{"formula": "Pd2Si", "sg": "P-62m", "case": "Cl migration by the interstitial mechanism, on the way Cl takes a site of Pd and pushes that atom out", "xc": "r2SCAN+rVV10 on rescaled r2SCAN geometries", "remark": "not checked against measurements; the whole cell distorts at a saddle, so it may depend much on the cell's size; the small cell strains the saddle, raising its energy; the barrier within one plane is at rougher settings; one hop wasn't confirmed by a DFT saddle, so a barrier may be higher; a lower path may have been missed", "classical (001) in-plane migration barrier (no ZPE) [eV]": 2.25, "E_m in the (001) plane (incl. r2SCAN ZPE) [eV]": 2.25}